DFT results

Crystal, Case, Theory, Remark, Quadrupole coupling C_Q of ¹¹⁵In [MHz], Field-gradient asymmetry η
amorphous InGaZnO4, "In atom (bonded to 5 O; 3.79 Å from the defect) at an O vacancy holding two H (charge 0; as two H on metals; the missing O was bonded to 1 In and 2 Ga; nearest metals Ga at 2.0 Å, Ga at 2.0 Å, In at 2.4 Å, Zn at 2.9 Å and Zn at 3.0 Å)", DFT-r2SCAN, "such values missed their lab check, which had only other elements; a learned potential made the glass", -181, 0.56